DFT results

Q: What does r²SCAN give for Ca2PtRh3Si4 (P-4m2)?
A: The number of electrons in occupied 4d states per Rh atom is 8.5, the rhodium 4d band centre (filled states only, Fermi level at zero) is -3.25 eV, the number of electrons in occupied 5d states per Pt atom is 9.0, the platinum 5d band centre (filled states only, Fermi level at zero) is -4.64 eV, the number of electrons in occupied 3p states per Si atom is 2.9 and the silicon 3p band centre (filled states only, Fermi level at zero) is -3.88 eV.

Q: What does r²SCAN give for Co5Ti (Cmmm)?
A: The number of electrons in occupied 3d states per Ti atom is 3.0, the titanium 3d band centre (filled states only, Fermi level at zero) is -2.64 eV, the number of electrons in occupied 3d states per Co atom is 7.8 and the cobalt 3d band centre (filled states only, Fermi level at zero) is -2.66 eV.

Task: estimate the r²SCAN result for wadeite (K2O9Si3Zr).
Answer: number of electrons in occupied 2p states per O atom 5.1 and mean energy of the filled oxygen 2p states measured from the valence band edge -2.27 eV

Q: What does r²SCAN give for AlCMn2 (R3m)?
A: The number of electrons in occupied 3d states per Mn atom is 5.7, the manganese 3d band centre (filled states only, Fermi level at zero) is -2.74 eV, the number of electrons in occupied 3p states per Al atom is 2.4, the aluminum 3p band centre (filled states only, Fermi level at zero) is -3.88 eV, the number of electrons in occupied 2p states per C atom is 3.4 and the carbon 2p band centre (filled states only, Fermi level at zero) is -5.29 eV.